Calculated properties

| compound | space group | case | functional | remark | E_vac − E_CBM [eV] | measured |
|---|---|---|---|---|---|---|
| Cs2 Se4 Tl1 V1 | I-42m | (100) surface, 12.7 Å film | WC | - | 3.9 | - |
| MgCd2Zn2S5 | Cm | (010) surface, 7.9 Å film | r²SCAN+D4 | - | 3.6 | - |
| Cd2 S3 Se1 Zn2 | R3m | (11-20) surface, 4.0 Å film | r2SCAN meta-GGA | - | 3.5 | - |
| lead(II) sulfide | P21/m | (010) surface, 8.0 Å film | HSE06 hybrid DFT | - | 3.3 | PbS (Fm-3m): electron affinity = 4.6 eV (300 K) |
| lithium metazirconate | Cmmm | (100) surface, 10.5 Å film | DFT (PBEsol) | - | 2.5 | - |
| S1 Se4 Sn5 | C2/m | (100) surface, 12.1 Å film | HSE06 hybrid DFT | doubtful: the cells may differ in a second way, such as a distortion that only some of them made, so their differences needn't come from the stated change | 3.9 | - |
| Li2 Se4 Sn1 Sr1 | I-42m | (100) surface, 3.5 Å film | r²SCAN+SOC | - | 3.8 | - |
| Cd2 Hg1 S2 Te1 | Imm2 | (100) surface, 12.9 Å film | MGGAC | - | 4.1 | - |
| Ag1 Cd1 Ga1 Te3 | Cm | (010) surface, 8.9 Å film | DFT (PBEsol) | - | 3.8 | - |
| Ni1 O4 Ta1 | I41md | (110) surface, 11.6 Å film | DFT (PBEsol) | - | 6.8 | - |
| Al2 O6 Pb1 Ti1 | C2/c | (001) surface, 8.3 Å film | r²SCAN+rVV10 | - | 3.6 | - |
| silver antimony sulfide | P2/c | (010) surface, 11.4 Å film | HSE06 hybrid DFT | - | 3.5 | - |
| Br3 Cs1 Pd1 | C2/m | (010) surface, 16.1 Å film | mBEEF | - | 4.8 | - |
| Hf1 S8 Sn2 Zr1 | I-4m2 | (100) surface, 8.3 Å film | DFT (PBEsol) | - | 5.5 | - |
| Al1 B1 P2 | Pmn21 | (100) surface, 12.1 Å film | DFT (PBEsol) | - | 4.0 | - |
| Ag1 F1 Sr1 Te1 | P4/nmm | (100) surface, 10.7 Å film | r2SCAN meta-GGA | - | 2.3 | - |